We ran ωB97M-V//ωB97X-D3(BJ) on gaseous NO (name: nitric oxide) and found that its N 2p contribution to the hole orbital after ionisation without geometry relaxation is 62 %, its O 2p contribution to the hole orbital after ionisation without geometry relaxation is 37 % and its r$_{rms}$ of the orbital vacated on vertical ionisation is 1.1 Å. We ran ωB97M-V//ωB97X-D3(BJ) on gaseous Si(NH2)(NMe2) (name: amido(dimethylamido)silicon) and found that its N 2p contribution to the hole orbital after ionisation without geometry relaxation is 36 %, its Si 3p contribution to the hole orbital after ionisation without geometry relaxation is 26 %, its Si 3s contribution to the hole orbital after ionisation without geometry relaxation is 23 %, its H 1s contribution to the hole orbital after ionisation without geometry relaxation is 8 % and its r$_{rms}$ of the orbital vacated on vertical ionisation is 1.9 Å.